1. Mg₂Cr(PO₄)₂ [P1̄]: r2SCAN+U density 3.00 g/cm^3, formation energy with respect to competing phases 32 meV atom⁻¹
2. LiFeSe₂ [Pna2₁]: r2SCAN+rVV10 magnetic moment per atom 0.00 μB/atom
3. Sr₂CrMoO₆ [I4/m], double counting: following, kelvin: 600: PBEsol+DMFT at 600 K, paramagnetic paramagnetic bandgap E_g calculated with DMFT 0.0 eV, maximum persistent local magnetic moment along one axis in the paramagnetic state (DMFT) 2.7 μB, largest DMFT instantaneous local moment m_inst along the spin quantisation axis 2.94 μB
4. LuUO₄ [R3̄m]: r2SCAN+U density 10.54 g/cm^3, formation energy with respect to competing phases 8 meV atom⁻¹
5. Zn₂SiO₄ phase II: DFT (PBE) computed band gap E_g 2.67 eV; vs experimental value: Zn2SiO4 (willemite, R-3): band gap = 5.4 eV
6. LiYSiO₄ [I4̄]: hybrid DFT (HSE06) computed direct band gap 6.74 eV, density 4.10 g/cm^3, formation energy with respect to competing phases 113 meV atom⁻¹
7. KCuHfS3 [Cmcm]: DFT (r2SCAN) density 4.89 g/cm^3, formation energy with respect to competing phases -74 meV atom⁻¹, E_coh per atom 4.81 eV atom⁻¹
8. ThCr2Si2-type TlCo2Se2 [I4/mmm]: DFT (r2SCAN) formation energy -0.27 eV atom⁻¹
9. YPtGa₂ [Cmcm]: DFT (r2SCAN) K_0 117 GPa
10. Ca₂V₃O₇ [P1]: r2SCAN+U density 3.81 g/cm^3, formation energy with respect to competing phases 157 meV atom⁻¹
11. RbMgZrF7 [P21/m]: DFT (r2SCAN) computed direct band gap 6.87 eV
12. Rb₂HgTeO₄ [P4/mmm]: r2SCAN+rVV10 formation energy -1.30 eV atom⁻¹